Computed values

DFT (r2SCAN) run on MgPt7Sb2P2 (space group No. 139) (remark: metallic, and in good metals electrons carry most of the heat) finished: bulk modulus divided by modulus of rigidity = 2.68, P-wave velocity VP = 4.25 km/s, transverse elastic wave velocity vt = 2.12 km/s, average sound velocity = 2.38 km/s, θD = 269 K, amorphous limit of the lattice thermal conductivity = 0.68 W/m-K
r2SCAN+rVV10 run on RbI2Br4 (space group No. 70) finished: DOS at EF with SOC = 0.55 per eV per atom
DFT (r2SCAN) run on La3Ir4Zn4 (space group Immm), 193Ir Mössbauer spectrum finished: mean isomer shift δ with respect to metallic iridium = 1.52 mm/s
r2SCAN+rVV10 run on C12H10AgN3O5 (space group No. 5) finished: avg. Bader charge (Ag) = 0.63 e, avg. Bader charge (C) = 0.34 e, avg. Bader charge (O) = -0.82 e, avg. Bader charge (N) = -0.58 e, avg. Bader charge (H) = 0.12 e
r2SCAN+rVV10 shifted to the HSE06 gap run on C13H21Cl2Ir (space group No. 2) finished: E_onset (direct absorption, α = 1/μm) = 3.86 eV, calculated absorption onset relative to the band gap = 0.01 eV, E_onset (direct absorption, α = 10/μm) = 4.46 eV, linear absorption coefficient (direct transitions, 589 nm) = 0.00 per μm, theoretical maximum power conversion efficiency of a 0.5 μm thick solar cell from direct absorption = 0.2 %
DFT (r2SCAN) run on KNa2RhH6 (space group No. 164) finished: energy above the convex hull = 36 meV/atom, cohesive energy (E_coh) = 2.63 eV per atom, D_calc = 2.01 g/cm^3
DFT (r2SCAN) run on Zr2Rh3Si (space group No. 166) finished: unscreened free-electron (Drude) plasma energy = 4.51 eV, lowest principal unscreened plasma frequency = 3.63 eV, first (lowest) plasmon energy = 19.22 eV, plasmonic FOM (−Re ε/Im ε) at 633 nm = 0.06, solar absorptance αs (opaque) = 38 %, fraction of daylight transmitted by a 10-nm-thick film = 18 %
r2SCAN+rVV10 run on Y4TeS2 (space group No. 166) finished: ε2^inter(0.5 eV) = 57, ε2^inter(0.75 eV) = 47, ε2^inter(1 eV) = 35, ε2^inter(1.25 eV) = 20, ε2^inter(1.5 eV) = 13, ε2^inter(2 eV) = 12
DFT (r2SCAN) run on LiSbTeO6 (space group P-31c) finished: bulk elastic modulus = 73 GPa
DFT (r2SCAN) run on LaPtCu (space group No. 187) finished: enthalpy of formation = -0.80 eV per atom
DFT (r2SCAN) run on KVO2(SeO4)·H2O (space group P21/c) finished: ΔE(VB1–VB2) = 0.00 eV
DFT (r2SCAN) run on LiRhSn4 (space group No. 140) finished: bulk elastic modulus = 71 GPa
DFT (r2SCAN) run on CaLa8Ir4 (space group No. 12) finished: stiffness coefficient c11 = 53.2 GPa, stiffness coefficient c12 = 26.9 GPa, stiffness coefficient c13 = 20.3 GPa, stiffness coefficient c22 = 72.5 GPa, stiffness coefficient c23 = 29.6 GPa, stiffness coefficient c33 = 46.4 GPa
DFT (r2SCAN) run on ZrWRh6 (space group No. 123) finished: Fermi-level DOS projected onto Zr 4d orbitals (per eV per Zr atom) = 0.19, Fermi-level DOS projected onto W 5d orbitals (per eV per W atom) = 0.33, Fermi-level DOS projected onto Rh 4d orbitals (per eV per Rh atom) = 0.55
DFT (r2SCAN) run on Hf2Co3Al (space group No. 194) finished: stiffness coefficient c11 = 315 GPa, stiffness coefficient c12 = 76.0 GPa, stiffness coefficient c13 = 90.8 GPa, stiffness coefficient c33 = 265 GPa, stiffness coefficient c44 = 40.6 GPa
DFT (r2SCAN) run on LaInGe2 (space group No. 105) finished: shear modulus G = 24.7 GPa, Young's modulus = 65.1 GPa, transverse contraction ratio = 0.32, D_calc = 6.77 g/cm^3, modulus of hydrostatic compression = 59.0 GPa, universal anisotropy index (5G_V/GR + KV/KR − 6) = 0.50